Crystal, Symmetry, Case, Method, Remark, As 3d core-level shift relative to the perfect crystal [eV]
zinc-blende GaAs, F-43m, "Si on As's site next to interstitial H, charge 0, atom: As with 4 Ga at 2.41 to 2.47 Å, 3.2 Å from the defect", HSE06 ΔSCF on r2SCAN geometries, such values missed their lab check; one k-point can split like atoms by about 0.3 eV, 0.14